Simulation summary

According to r²SCAN with HSE06 band edges, interstitial Pd in MgO in Fm-3m (in the growth that favours it most, with chemical potentials relative to the elements of 0 eV for Pd) (remark: a lower state may be missing; the defect may not keep this charge in a larger cell; an unsure finite-size correction; not checked against measurements) has a formation energy with Fermi level at valence band top (charge +4) of 4.41 eV.

At the r²SCAN with HSE06 band edges + a hydrogenic model with r²SCAN's band mass level, La on Cd's site in zinc-blende CdS in F-43m (in the growth that favours it most, with chemical potentials relative to the elements of -3.84 eV for La and 0 eV for Cd) (remark: not checked against measurements) shows a formation energy with Fermi level at valence band top (charge 0) of 1.50 eV.

At the r²SCAN with HSE06 band edges level, F on Ge's site in diamond-cubic Ge in Fd-3m (in the growth that favours it most, with chemical potentials relative to the elements of -3.29 eV for F and 0 eV for Ge) (remark: an unsure finite-size correction; not checked against measurements) shows a formation energy with Fermi level at valence band top (charge +1) of 3.04 eV, a formation energy with Fermi level at valence band top (charge 0) of 3.02 eV, a formation energy with Fermi level at valence band top (charge -3) of 4.63 eV and a formation energy with Fermi level in mid gap of 3.02 eV.

At the r²SCAN with HSE06 band edges level, As_i in rutile GeO2 (optimal growth conditions for doping, As at 0 eV on a chemical-potential scale where the pure element is 0) (remark: a lower state may be missing; the guest may have taken a host atom's site; an unsure finite-size correction; not checked against measurements) shows a formation energy with Fermi level at valence band top (charge +5) of -4.27 eV.

At the r²SCAN+rVV10 with HSE06 band edges level, Pd_i in tungstenite (WS2) in P6_3/mmc, hexagonal (optimal growth conditions for doping, Pd at -0.04 eV on a chemical-potential scale where the pure element is 0) (remark: a lower state may be missing; not checked against measurements) shows a formation energy with Fermi level at valence band top (charge 0) of 1.47 eV and a formation energy with Fermi level in mid gap of 1.47 eV.

According to r²SCAN with HSE06 band edges, Ti_Ga in wurtzite GaN (under the most favourable growth conditions for the dopant, Δμ_Ti = -2.6 eV and Δμ_Ga = 0 eV relative to the elemental phases) (remark: not checked against measurements) has a formation energy with Fermi level at valence band top (charge +1) of -1.19 eV and a formation energy with Fermi level in mid gap of 0.42 eV.

At the hybrid DFT (HSE06) level, B_O in ordered Hf0.5Zr0.5O2 in Cmmm, orthorhombic (Wyckoff site 4j, coordinated by 2 Hf and 1 Zr at an average distance of 2.10 Å, chemical potentials of the pure elements) (remark: not checked against measurements) shows a formation energy with Fermi level at valence band top (charge +3) of -3.13 eV and a formation energy with Fermi level at valence band top (charge -3) of 21.94 eV.

According to r²SCAN with HSE06 band edges, Cu_i in diamond (C) (optimal growth conditions for doping, Cu at 0 eV on a chemical-potential scale where the pure element is 0) (remark: a lower state may be missing; not checked against measurements) has a formation energy with Fermi level at valence band top (charge +1) of 14.41 eV, a formation energy with Fermi level at valence band top (charge 0) of 17.58 eV, a formation energy with Fermi level at valence band top (charge -2) of 26.28 eV and a formation energy with Fermi level in mid gap of 17.06 eV.